Computed values

Crystal  Symmetry  Theory  Calculated smallest direct gap [eV]
PaAt4  C2/m, monoclinic  HSE06 hybrid DFT  2.60